First-principles data

According to ωB97M-V//ωB97X-D3(BJ), the dissociation of W(OH)₂⁺ into W(OH)⁺ and OH in the gas phase (remark: not checked against measurements) has a dissociation energy at 0 K of 5.71 eV. At the ωB97M-V//ωB97X-D3(BJ) level, the gas-phase dissociation c-C4H2F4⁺ (rearranged) → C4HF4⁺ (SMILES FC1(F)[C]=CC1(F)F) (rearranged) + H (parent molecule: 3,3,4,4-tetrafluorocyclobutene) (remark: not checked against measurements) shows a dissociation energy at 0 K of 2.15 eV. According to ωB97M-V//ωB97X-D3(BJ), the gas-phase dissociation c-C4H2F4⁻ → C4H2F3⁻ (SMILES F[C]1C=CC1(F)F) + F (parent molecule: 3,3,4,4-tetrafluorocyclobutene) (remark: not checked against measurements) has a dissociation energy at 0 K of 3.83 eV. At the ωB97M-V//ωB97X-D3(BJ) level, the gas-phase dissociation Hf(NMe2)4⁺ → Hf(NMe2)3 + NMe2⁺ (remark: not checked against measurements; a ground state's spin is unsure; the ion is taken intact, though it has a lower isomer) shows a dissociation energy at 0 K of 6.02 eV. According to ωB97M-V//ωB97X-D3(BJ), the gas-phase dissociation C6F6⁻ → C6F5⁻ + F (parent molecule: hexafluorobenzene) (remark: not checked against measurements) has a dissociation energy at 0 K of 2.51 eV. According to ωB97M-V//ωB97X-D3(BJ), the gas-phase dissociation AlMe2(SMe)⁻ → AlMe2⁻ + SMe (remark: not checked against measurements) has a dissociation energy at 0 K of 3.11 eV. According to ωB97M-V//ωB97X-D3(BJ), RhCl₂(NH₂)⁺ → Cl⁺ + RhCl(NH₂) in the gas phase (remark: not checked against measurements; a ground state's spin is unsure) has a dissociation energy at 0 K of 6.36 eV. At the ωB97M-V//ωB97X-D3(BJ) level, the gas-phase dissociation AlBr3(NCMe)⁺ → AlBr2(NCMe) + Br⁺ (NCMe: acetonitrile) (remark: not checked against measurements) shows a dissociation energy at 0 K of 7.16 eV.